DFT results

Q: What does ωB97X-D3(BJ) give for the gas-phase formation of RuH2(O)F2 and SiH3F from RuH(O)F3 and SiH4 via ligand exchange?
A: The length of the silicon–hydrogen bond that reacts in the second reactant is 1.48 Å, the Mayer bond order (MBO) of the reactive Si–H bond in the second reactant is 0.96 and the Hirshfeld partial charge on the Si atom of the second reactant is 0.29 e.

Q: What does ωB97X-D3(BJ) give for the TS of the protolysis SiH2I2(g) + HBr(g) → SiHBrI2(g) + H2(g) (singlet path)?
A: The Si···H separation in the bond undergoing cleavage is 1.68 Å, the Mayer bond index of the breaking Si···H bond is 0.43, the H···Br separation in the bond undergoing cleavage is 1.86 Å, the Mayer bond index of the breaking H···Br bond is 0.26, the forming Si–Br bond length is 2.62 Å and the Mayer bond order (MBO) of the Si–Br bond being formed is 0.65.

Task: estimate the ωB97X-D3(BJ) result for the gas-phase protolysis SiH2I2 + HN(CH3)2 → SiHI2N(CH3)2 + H2.
Answer: R_Si–H (reacting bond in reactant 1) 1.48 Å, Mayer bond order of the reacting Si-H bond in the first reactant 0.94, Hirshfeld charge of Si in the first reactant 0.24 e, length of the hydrogen–nitrogen bond that reacts in the second reactant 1.01 Å and Mayer bond order (MBO) of the reactive H–N bond in the second reactant 0.98

Q: What does ωB97X-D3(BJ) give for the protolytic elimination of H2 from SiHCl2OCH3 + CH3OH to form SiCl2(OCH3)2 in the gas phase?
A: The R_Si–H (reacting bond in reactant 1) is 1.47 Å, the Mayer bond order of the reacting Si-H bond in the first reactant is 0.96, the Hirshfeld charge of Si in the first reactant is 0.41 e, the length of the hydrogen–oxygen bond that reacts in the second reactant is 0.96 Å and the Mayer bond order (MBO) of the reactive H–O bond in the second reactant is 0.98.

Q: What does ωB97X-D3(BJ) give for the reactant complex of the gas-phase oxidative addition Rh(EtCp) + SiHCl3 → RhH(SiCl3)(EtCp) (triplet)?
A: The Si–H separation for the bond that undergoes scission in the reaction is 1.47 Å, the MBO of the Si–H bond that breaks in the reaction is 0.93, the Rh–Si separation for the bond created by the reaction is 2.42 Å, the Rh–Si Mayer BO (bond made in the reaction) is 0.55, the Rh–H separation for the bond created by the reaction is 3.05 Å and the Rh–H Mayer BO (bond made in the reaction) is 0.00.

Task: estimate the B3LYP-D4/C-PCM result for the intermediate in the aqueous cleavage of the Si-H bond of Si(CH3)3-H (a cluster model of hydrogen-rich SiC or SiCO) by water (3 further explicit waters, in pure water, direct path with no adduct; at this point: with the bond broken and a new group on the center).
Answer: distance between the central Si and the leaving H 4.351 Å, length of the new Si-O bond 1.757 Å and entering group–reaction centre–leaving group bond angle 78 deg

Task: estimate the B3LYP-D4/C-PCM result for the second transition state in the aqueous cleavage of the Si-H bond of Si(SiH3)(SnH3)(OH)-H (a cluster model of SiGeSn) by HF2⁻ (3 further explicit waters, etchant at 1 mol/L, associative path; at this point: Si-H breaks and H transfer).
Answer: distance between the central Si and the leaving H 1.814 Å and magnitude of the imaginary wavenumber 248 cm-1

Task: estimate the B3LYP-D4/C-PCM result for the intermediate in the aqueous oxidation of the Si-H bond of SiH(SiH3)F-H (a cluster model of silicon) by HO2⁻ (3 further explicit waters, etchant at 1 mol/L, multistep oxidation; at this point: adduct).
Answer: distance between the central Si and the leaving H 1.493 Å, length of the new Si-O bond 1.846 Å and entering group–reaction centre–leaving group bond angle 92 deg

Q: What does B3LYP-D4/C-PCM give for the first transition state in the aqueous oxidation of the Si-H bond of Si(OH)3-H by H2O2 with NH3 (3 further explicit waters, etchant at 1 mol/L, its parts already together, multistep oxidation; at this point: Si-O forms)?
A: The distance between the central Si and the leaving H is 1.473 Å, the magnitude of the imaginary wavenumber is 62 cm-1, the forming Si–O bond distance is 2.497 Å and the attack angle relative to the bond to the leaving group is 72 deg.

Task: estimate the B3LYP-D4/C-PCM result for the second intermediate in the aqueous cleavage of the Si-H bond of Si-H at a corner of a ten-atom cage cut from silicon and capped with H, as on a (111) face (a cluster model of silicon) by water (helped by NH3) (3 further explicit waters, etchant at 1 mol/L, associative path; at this point: with the bond broken and a new group on the center).
Answer: distance between the central Si and the leaving H 3.432 Å, length of the new Si-O bond 1.660 Å and entering group–reaction centre–leaving group bond angle 38 deg

Q: What does B3LYP-D4/C-PCM give for the intermediate in the aqueous oxidation of the Si-H bond of Si(GeH3)3-H (a cluster model of SiGe) by ClO⁻ (3 further explicit waters, etchant at 1 mol/L, multistep oxidation; at this point: adduct)?
A: The distance between the central Si and the leaving H is 1.491 Å, the length of the new Si-O bond is 1.974 Å and the entering group–reaction centre–leaving group bond angle is 88 deg.

Q: What does ωB97X-D3(BJ) give for the TS of the protolysis SiHI2N(CH3)2(g) + HI(g) → SiI3N(CH3)2(g) + H2(g) (singlet path)?
A: The Si···H separation in the bond undergoing cleavage is 1.73 Å, the Mayer bond index of the breaking Si···H bond is 0.38, the H···I separation in the bond undergoing cleavage is 2.07 Å, the Mayer bond index of the breaking H···I bond is 0.26, the forming Si–I bond length is 2.97 Å and the Mayer bond order (MBO) of the Si–I bond being formed is 0.56.

Task: estimate the ωB97X-D3(BJ) result for the abstraction SiH2I2(g) + O(g) → SiHI2(g) + OH(g).
Answer: R_Si–H (reacting bond in reactant 1) 1.48 Å, Mayer bond order of the reacting Si-H bond in the first reactant 0.94 and Hirshfeld charge of Si in the first reactant 0.24 e

Q: What does B3LYP-D4/C-PCM give for the first transition state in the aqueous cleavage of the Si-H bond of Si(SiH3)F2-H (a cluster model of silicon) by NH2O⁻ (3 further explicit waters, etchant at 1 mol/L, associative path; at this point: Si-O forms and H transfer)?
A: The distance between the central Si and the leaving H is 1.487 Å, the magnitude of the imaginary wavenumber is 656 cm-1, the forming Si–O bond distance is 2.596 Å and the attack angle relative to the bond to the leaving group is 179 deg.